Calculated properties

gas-phase reaction SiF3(NEt2) → SiF3 + NEt2 by a collision-limit estimate on r2SCAN-D4//PBE0-D3(BJ) (remark: not checked against measurements) => log10 of an upper bound on the high-pressure rate constant in s⁻¹ (200 °C) -25.1, log10 of an upper bound on the high-pressure rate constant in s⁻¹ (300 °C) -17.3, log10 of an upper bound on the high-pressure rate constant in s⁻¹ (400 °C) -11.9
one Pd atom on free-standing pristine monolayer 1H-MoS2, at 2% biaxial tension, where it lands by r2SCAN+rVV10 => Bader charge of Pd 0.22 e, Hirshfeld moment of Pd 0.00 μB, net spin moment 0 μB, shortest Pd-S distance 2.33 Å, shortest Pd-Mo distance 2.75 Å